First-principles data

Within r²SCAN, W on the Cu site at the CSL interface between Al-terminated θ-CuAl₂(001) and N-terminated TaN(0001) in the WC structure (one solute atom per 1.08 nm², matched at 3:15 surface cells, rotated by 15°, TaN strained by 0.1% and -3.7%) (remark: not checked against measurements; an idealized interface, with no sites tried inside the TaN; the fracture surfaces are metastable; a lower, rearranged form isn't counted; may depend strongly on the coverage; the conductor would break within itself first) is found to have an E_seg,FS (substitutional site in bulk CuAl₂, solute on the CuAl₂ fracture surface, negative if favourable) of -1.67 eV.